With B3LYP-D4/C-PCM, we obtain for the aqueous hydrolysis of the Si-N bond of Si(NH2)3-NHSiH3 (Si3N4 cluster model) assisted by F⁻ (explicit solvation by 3 further H2O, 1 mol dm⁻³ etchant, by an associative mechanism) (remark: this method missed its lab check; ωB97M-V's Si-N barriers are far below those from measured etch rates) an increase in Gibbs energy at 25 °C across the pair of points setting the barrier in ωB97M-V of 92.7 kJ/mol.